First-principles data

r2SCAN predicts that the bound Cl–vacancy pair, with the vacancy on the C site, in cubic NbC (No. 225) (Cl next to 6 Nb and 12 C) has a Bader charge on Cl of -0.86 e and a V_Bader(Cl) of 15.4 Å^3.

r2SCAN on r2SCAN+rVV10 geometries predicts that a Cl atom (in Cl2P; bonded to P; one of 2 alike) of reacted PCl3 (split into Cl2P (on Ge) and Cl (on Ge)) on unpassivated germanium (100) in the p(2×2) tilted-dimer structure (coverage 0.78 per nm²) (remark: other products may be lower; less sure, as electrons probably drifted into a level that the hole pulls down) has a Bader atomic charge q(Cl) in the core-hole final state, hole charge counted of 0.04 e and an increase in the adsorbate's Bader electron population with the core hole (an overestimate of the charge transfer) of 0.34.